Task: estimate the MACE-MPA-0+D3(BJ) (machine-learned potential) result for ordered In0.5Ga0.5S0.5Se0.5 (P3m1) ((0001) in-plane biaxial strain of +2.4%).
Answer: strain energy 9.094 meV per atom and average in-plane stress (σ_xx + σ_yy)/2 (tensile > 0) 2.248 GPa